| compound | space group | theory | formation energy [eV/atom] |
|---|---|---|---|
| tetragonal AuRb2F5 | P4/mmm, #123 | HSE06 | -1.96 |